Formula; Symmetry; Theory; Result
Cs2Te3Ti; Cmcm; r2SCAN+rVV10; "density 4.63 g/cm³; energy above competing phases -26 meV/atom; cohesive energy 3.48 eV/atom"
Ba4NO13Ti6; I4/mmm; r2SCAN; "density 5.73 g/cm³; energy above competing phases 15 meV/atom; cohesive energy 6.47 eV/atom; states at Fermi level 0.12 per eV per atom"
InMoNbO7; P2_1/m; r2SCAN+rVV10; "density 5.52 g/cm³; energy above competing phases 109 meV/atom; cohesive energy 5.80 eV/atom"
AcTa2Ru3; P4/mmm; r2SCAN; "density 13.34 g/cm³; energy above competing phases 97 meV/atom; cohesive energy 6.66 eV/atom; states at Fermi level 0.51 per eV per atom"
CdCsSb; P4/nmm; r2SCAN+rVV10; "density 5.67 g/cm³; energy above competing phases -83 meV/atom; cohesive energy 2.17 eV/atom; states at Fermi level 0.09 per eV per atom"
LiGdSn; P63mc; r2SCAN; "density 6.57 g/cm³; energy above competing phases -51 meV/atom; cohesive energy 3.66 eV/atom; states at Fermi level 0.13 per eV per atom"
ordered Ba0.5Sr0.5O2; C2/m; r2SCAN; "density 5.13 g/cm³; energy above competing phases 37 meV/atom; cohesive energy 4.59 eV/atom"
B8CrMn; P2/m; r2SCAN; "density 4.42 g/cm³; energy above competing phases 0 meV/atom; cohesive energy 5.85 eV/atom; states at Fermi level 0.09 per eV per atom"
LaNi2OSi2; I4/mmm; r2SCAN; "density 6.26 g/cm³; energy above competing phases 211 meV/atom; cohesive energy 5.50 eV/atom; states at Fermi level 0.56 per eV per atom"
Rb2HgBe15NiHf16Te16; P1; r2SCAN+rVV10; "density 7.60 g/cm³; cohesive energy 4.83 eV/atom; states at Fermi level 0.24 per eV per atom"
double perovskite lanthanum magnesium titanate; -; r2SCAN+U; "density 6.05 g/cm³; energy above competing phases -32 meV/atom"
IrMoPt2; C2/m; r2SCAN; "density 18.82 g/cm³; cohesive energy 6.29 eV/atom; states at Fermi level 0.628 per eV per atom"
AsCa2; I4/mmm; r2SCAN+rVV10; "density 3.19 g/cm³; energy above competing phases 47 meV/atom; cohesive energy 3.63 eV/atom"
Bi5Nb2O54Ta15Ti2; P1; r2SCANh; "density 8.38 g/cm³; energy above competing phases 41 meV/atom"
CdHSF; Pmn21; r2SCAN+rVV10; "density 3.75 g/cm³; energy above competing phases 64 meV/atom; cohesive energy 3.07 eV/atom"
PtGe2 (platinum digermanide); Cmce; r2SCAN; "density 10.78 g/cm³; energy above competing phases 103 meV/atom; cohesive energy 4.71 eV/atom; states at Fermi level 0.30 per eV per atom"